Computed values

* alpha-BiB3O6 (C2): HSEsol (remark: of the electrons alone, at long wavelengths) optical refractive index 1.78, birefringence δ 0.159; vs experiment: refractive index = 1.7585 (single crystal, least principal value)
* BaSO4 (Pnma, No. 62): HSEsol (remark: of the electrons alone, at long wavelengths) optical refractive index 1.65, birefringence δ 0.0139; vs experiment: refractive index = 1.637 (single value), size of the birefringence = 0.012 (baryte, single crystal, at 589 nm)
* CdCl2-type NiCl2 (R-3m), on the r2SCAN+D4 structure: HSE (remark: on the structure from r²SCAN+D4, of the electrons alone, at long wavelengths) optical refractive index 1.89, birefringence δ 0.237
* BaGa2Ge2O8 (P21/c): r2SCAN+D3 (remark: of the electrons alone, at long wavelengths) optical refractive index 1.70, birefringence δ 0.0226
* BaSm2ZnO5 (Pnma): GGA-PBE (remark: of the electrons alone, at long wavelengths) optical refractive index 2.16, birefringence δ 0.0337
* Y-211 (BaY2CuO5), geometry optimized at the HSE06-D3 level: HSE (remark: of the electrons alone, at long wavelengths) optical refractive index 2.05, birefringence δ 0.0555
* chalcopyrite CuGaS2 (I-42d): r2SCAN0 (remark: of the electrons alone, at long wavelengths) optical refractive index 2.44, birefringence δ 0.00346; vs experiment: refractive index = 2.67 (chalcopyrite), size of the birefringence = 0.0057 (ne < no)
* chalcopyrite AgGaSe2 (I-42d, No. 122), structure relaxed at the r²SCAN level: HSE (remark: on the structure from r²SCAN, of the electrons alone, at long wavelengths) optical refractive index 2.63, birefringence δ 0.0294; vs experiment: refractive index = 2.6 (chalcopyrite, mid-infrared), size of the birefringence = 0.033 (at 10600 nm)
* ceria (CeO2) (Fm-3m): r²SCAN (remark: of the electrons alone, at long wavelengths) optical refractive index 2.65; vs experiment: refractive index = 2.2 (cubic, at 5000 nm)
* rock-salt LiCl (Fm-3m, No. 225): r²SCAN (remark: of the electrons alone, at long wavelengths) optical refractive index 1.68, birefringence δ 0.000; vs experiment: refractive index = 1.662 (NaCl type, at 589 nm, 291 K)
* zinc-blende AlP (F-43m): B3LYP (remark: of the electrons alone, at long wavelengths) optical refractive index 2.66, birefringence δ 0.000; vs experiment: refractive index = 3 (zincblende, at 500 nm)
* BiCu3O2(SeO3)2Cl (Pmmn, No. 59): GGA-PBE (remark: of the electrons alone, at long wavelengths) optical refractive index 2.56, birefringence δ 0.560